the product complex of the gas-phase protolysis TaH3Cl2 + H2 → TaH4Cl + HCl (singlet) was studied in r2SCAN-D4//ωB97X-D3(BJ) (remark: not checked against measurements), where its enthalpy at 298 K relative to the separated reactants equals 166.0 kJ/mol.

the post-reaction complex of the gas-phase protolysis Co(CH2CHCH2)(CO)3 + HI → CoI(CO)3 + CH3CHCH2 (spin-zero state) was studied in PW6B95-D3(BJ)//ωB97X-D3(BJ) (remark: not checked against measurements), where its enthalpy at 298 K relative to the separated reactants equals -100.7 kJ/mol.